Calculated properties

compound; symmetry; system; functional; remark; result
CdPb₂Se₄Sn; P3m1; -; DFT (PBEsol); -; enthalpy of formation -0.33 eV per atom
BiH₆V; R3̄; -; PBEsol+SOC; -; magnetic moment 0.25 μB/atom
WCrCo6; Pmm2; -; DFT (PBEsol); doubtful; "DOS near EF (about ±0.4 eV) 1.056 states/eV per atom; spin polarisation of the electronic states near the Fermi level -10.54 %; maximum spin magnetic moment on a single atom 0.757 Bohr magnetons"
ordered Mo₀.₅W₀.₅S₁.₇₅Te₀.₂₅; P3m1; -; GFN1-xTB (tight binding); -; mh* (harmonic average over directions) 0.923 m0
AsIn₆N₄P; P3m1; at 4 gigapascals; hybrid DFT (HSE06); -; volume per atom 18.1 Å³/atom
Cu₂Ta; I4/mmm; -; DFT (PBEsol); without LO-TO splitting; ω_max(Γ) 231 cm^-1
Ge₃Mn₂PtSc₃; Amm2; moments aligned ferromagnetically; r2SCAN+rVV10; -; calculated energy gap 0.00 eV
Mg₃S₄SeSn₂; R3m; -; SevenNet-0 (machine-learned potential); -; volume per atom 27.3 Å³/atom
TaWSi4; P4/nmm; -; MACE-MPA-0 (machine-learned potential); -; enthalpy of formation -0.37 eV per atom
AgCd2AlTe4; I-42m; -; DFT (PBEsol); -; Debye temperature ΘD from the average sound velocity 175.2 K
Ti2MoAl; P4/mmm; -; mBEEF; -; enthalpy of formation -0.36 eV per atom
AgF₆Pt; R3̄; at 4 gigapascals; vdW-DF3-opt1; -; volume per atom 12.4 Å³/atom